First-principles data

Within DFT (r2SCAN), CuGeAsTe [No. 29] is found to have a formation energy of -0.07 eV per atom.
BaGa2GeS6 [No. 1] was studied in hybrid DFT (HSE06), where its formation energy equals -1.06 eV per atom.
rock-salt CaS [No. 225] was studied in r2SCAN+rVV10, where its formation energy equals -2.48 eV per atom. Experimentally, it has a formation enthalpy of -482 kJ/mol (cubic).
Within r2SCAN+rVV10, RbNaO [P4/nmm] is found to have a formation energy of -1.28 eV per atom.
PrNi2Sn2 [No. 139] was studied in DFT (r2SCAN), where its formation energy equals -0.50 eV per atom.
Ba4InTaO8 [No. 65] was studied in hybrid DFT (HSE06), where its formation energy equals -2.75 eV per atom.
Sr2Au3Bi [No. 59] (NM calculation) was studied in DFT (r2SCAN), where its formation energy equals -0.78 eV per atom.
Within DFT (r2SCAN), LaGeH [No. 62] is found to have a formation energy of -0.88 eV per atom.
murdochite-type Ni6MnO8 [No. 225] was studied in r2SCAN+U, where its formation energy equals -1.37 eV per atom.
Within r2SCAN+U, Ba2ZnSi2O7 [No. 15] is found to have a formation energy of -3.08 eV per atom.
ScIrSi [No. 62] was studied in DFT (r2SCAN), where its formation energy equals -1.23 eV per atom.
Cr2F5 [No. 15] was studied in r2SCAN+U+rVV10, where its formation energy equals -2.88 eV per atom.
Within r2SCAN+rVV10, La3ZnSi2 [No. 63] is found to have a formation energy of -0.69 eV per atom.
ZrNb3C4 [No. 166] was studied in DFT (r2SCAN), where its formation energy equals -0.74 eV per atom.
Within r2SCAN+rVV10, Mg2HgZnSe4 [No. 121] is found to have a formation energy of -0.98 eV per atom.
Pb3Sn [No. 115] was studied in DFT (r2SCAN), where its formation energy equals 0.15 eV per atom.
YCrO4F [No. 14] was studied in r2SCAN+U, where its formation energy equals -2.80 eV per atom.
Within r2SCAN+rVV10, orthorhombic ZnGeN2 [Pna21] is found to have a formation energy of -0.40 eV per atom.
Within DFT (r2SCAN), Y4SbSe3 [No. 139] is found to have a formation energy of -1.85 eV per atom.
Within DFT (r2SCAN), Bi2GeO5 [Cmc21] is found to have a formation energy of -1.53 eV per atom.
Within r2SCAN+rVV10, InGeS [No. 166] is found to have a formation energy of -0.46 eV per atom.
Al2TeSe [No. 187] was studied in r2SCAN+rVV10, where its formation energy equals -0.59 eV per atom.
half-Heusler LiGaSi was studied in HSEsol, where its formation energy equals -0.23 eV per atom.
Within hybrid DFT (HSE06), YTiSbO6 [No. 33] is found to have a formation energy of -2.72 eV per atom.